Calculated properties

Within DD-PBE0, O_i in a-InGaZnO4 (site forming a peroxide in charge state 0, one O bonded to Ga (1.88 Å) and Zn (1.98 Å), the other to Zn (2.02 Å) and In (2.45 Å)) (remark: a learned potential made the glass; not checked against measurements, and a related check on crystals missed; a single hole may be bound too weakly; one site in one model; includes a lasting rearrangement of the glass) is found to have an effective U parameter (correlation energy) of -0.61 eV.
interstitial H near the interface of nitrided SiO2 on 4H-SiC(11-20) (1.5 Å from interface 2 in a-SiO2, bonded to 1 N for q = +1 and to 1 Si for q = -1) was studied in DFT-r2SCAN (remark: one site in one model; the defect moves or rebonds away from this site; its depth differs with its charge; the same calculation in HSE06 missed its lab check), where its Hubbard U of the defect level, U_eff, with q = 0 as the middle charge state equals -1.75 eV.
interstitial H near the strained-Si0.75Ge0.25/Si(001) interface (pseudomorphic) (8.3 Å from interface 1 inside Si0.75Ge0.25, charge-dependent bonding: 2 Si at +1, 1 Si at -1) was studied in DFT-r2SCAN (remark: one site in one model; the same calculation in HSE06 missed its lab check), where its Hubbard U of the defect level, U_eff, with q = 0 as the middle charge state equals -0.32 eV.
Within DFT-HSE06, a-InGaZnO (In:Ga:Zn = 2:3:1) with one O atom replaced by N (oxygen position formerly bound to one gallium (1.98 Å) and three indium atoms (2.14, 2.20, 2.28 Å)) (remark: a learned potential made the glass; not checked against measurements, and a related check on crystals missed; a single hole may be bound too weakly; one site in one model) is found to have an effective U parameter (correlation energy) of -1.26 eV.
Within DFT-r2SCAN, interstitial hydrogen near the interface between amorphous HfO2 and the underlying amorphous InGaZn4O7 (5.8 Å from interface 2 in a-HfO2, bonded to 1 O for q = +1 and to 2 Hf for q = -1) (remark: one site in one model; its depth differs with its charge; the same calculation in HSE06 missed its lab check) is found to have a Hubbard U of the defect level, U_eff, with q = 0 as the middle charge state of -3.57 eV.
a Si monovacancy near the SiO2/Si(001) interface (model 3) (depth 0.6 Å in Si (interface 2), 2 O + 2 Si coordination) was studied in TASK (remark: one site in one model; includes a wider rearrangement of the stack; not converged with the cell's size; the same calculation in HSE06 missed its lab check), where its Hubbard U of the defect level, U_eff, with q = +1 as the middle charge state equals 1.80 eV, its Hubbard U of the defect level, U_eff, with q = 0 as the middle charge state equals 1.61 eV and its Hubbard U of the defect level, U_eff, with q = -1 as the middle charge state equals -0.64 eV.